First-principles data

WTaRuNi [Pmmm]
functional: LDA
remark: doubtful: it includes the strain energy of another functional's geometry
enthalpy of formation: -0.11 eV atom⁻¹

Ca₄BiTe₂Cl [I4/mmm, No. 139]
functional: HSE06
calculated lowest direct bandgap: 1.821 eV

D022 VAl₃
functional: WC
mean density of states in a window of roughly ±0.2 eV centred on EF: 0.250 states/eV per atom
avg. Fermi velocity vF: 2.000 10⁵ m/s

AgIBr₆ [Fm3̄m, No. 225]
functional: LDA
VRH Poisson's ratio: 0.337

Sc2IrPd [P4/mmm]
functional: r2SCAN
remark: doubtful: differences from other cells or methods may come from unequal k-meshes, smearings or other settings; without LO-TO splitting
highest phonon wavenumber at q = 0 (without LO–TO splitting): 299 cm⁻¹

MnPdPt₂O₆ [Cmmm, No. 65]
functional: HSE06
remark: not the ground state
magnetic moment per atom: 0.50 μ_B/atom

ZnGaAl [F4̄3m, No. 216]
functional: PBEsol
calculated energy band gap: 0.00 eV

Eu2FeH6 [Fm-3m], -0.5% biaxial strain in the (001) plane
functional: r2SCAN
min. optical phonon freq. at Γ (imag. as negative): 104.9 cm⁻¹